First-principles data

When B transport along the symmetric Σ13 (431)[1̄11] tilt grain boundary in bcc W is calculated with r2SCAN (remark: this method missed its lab check), the energy of B in the substitutional position above its ground-state configuration there is 1.77 eV and the excess energy of B on an interstitial site over the most favorable B configuration there is 0.00 eV. When B interface diffusion at the W(110) ∥ TiN(111) CSL interface (N termination) (commensurate 14:13 interface supercell, rotated 0.8°, TiN strained 0.8%/-2.2%) is calculated with RPBE (remark: the same calculation in r2SCAN missed its lab check; an idealized interface), the energy of B in the substitutional position above its ground-state configuration there is 0.48 eV and the excess energy of B on an interstitial site over the most favorable B configuration there is 0.00 eV.